Simulation summary

Q: What does GGA-PBEsol give for wurtzite-kesterite Ag2ZnSiS4 (+1.5% strain along [001], no Poisson relaxation)?
A: The electron effective mass is 0.19 m_e.

Task: estimate the HSE result for Sr2HfPbO6 (R3).
Answer: electron effective mass 0.49 m_e

Task: estimate the rVV10 result for C8H7BrSe2 (P-1, #2).
Answer: electron effective mass 2.29 m_e

Task: estimate the GLLB-SC result for Ga5N2P2As (C2221, #20).
Answer: electron effective mass 0.11 m_e